[GGA-PBEsol] Mg3CuAl3Ge2 (space group P-62m, no. 189), (10-10) surface plane, 11.6 Å thin film: surface formation energy = 0.9 J/m^2